DFT results

| Compound | Case | Functional | Result |
|---|---|---|---|
| monoclinic HfO2 | Si(Hf) center, net charge -2 e | DFT-r2SCAN | d(Si–O) for the 4th nearest O atom 2.73 Å; bond-stretching force constant k between Si and its 4th closest O atom 0.6 eV/Å²; d(Si–O) for the 5th nearest O atom 2.73 Å; bond-stretching force constant k between Si and its 5th closest O atom 0.4 eV/Å²; d(Si–O) for the 6th nearest O atom 2.75 Å; bond-stretching force constant k between Si and its 6th closest O atom 0.3 eV/Å² |
| corundum (Al2O3) | Si(Al) center, net charge +1 e | DFT-r2SCAN | Si–O interatomic distance (3 closest O neighbours) 1.76 Å; Si–O stretching force constant for the 3 nearest O neighbors 7.4 eV/Å²; silicon–oxygen separation for the 4th to 6th closest neighbouring oxygen atoms 1.87 Å; k_stretch(Si–O) for the 4th–6th nearest O 1.1 eV/Å² |